Crystal & Symmetry & Method & Result \\
\hline
NbV₂Al₂ & C2/m & r²SCAN & highest spin moment in any atom-centred sphere 0.63 Bohr magnetons \\
EuScGe & I4/mmm & r²SCAN & highest spin moment in any atom-centred sphere 6.88 Bohr magnetons \\
Mn₂Al₃ & P4₁32 & r²SCAN & highest spin moment in any atom-centred sphere 2.67 Bohr magnetons; energy by which the best altermagnetic configuration is favored over the best non-altermagnetic one -73 meV per magnetic atom \\
Ni₉Zn₂Sb & P4/mmm & r²SCAN & highest spin moment in any atom-centred sphere 0.58 Bohr magnetons \\